{"formula": "short-circuited Pt/o-Hf₀.₅Zr₀.₅O₂/Pt heterostructure (polar Pca2_1 phase, all layers (111)-oriented)", "case": "6 cation planes thick, ordered alloy, fcc Pt strained to fit the film, abrupt single-domain model, polarization counted from cubic fluorite, with 1/2 H added for each outermost cation at its top interface, polarized away from the top interface, at the interface that the polarization points away from", "xc": "r2SCAN+rVV10", "remark": "not checked against measurements", "number of contacts from film Zr to electrode Pt, normalized by interface area [per nm²]": 6.6, "shortest distance from a film zirconium atom to an electrode platinum atom [Å]": 3.30, "⟨d⟩ of Zr(film)–Pt(electrode) contacts [Å]": 3.43, "number of contacts from film Hf to electrode Pt, normalized by interface area [per nm²]": 11.0, "shortest distance from a film hafnium atom to an electrode platinum atom [Å]": 3.32, "⟨d⟩ of Hf(film)–Pt(electrode) contacts [Å]": 3.55}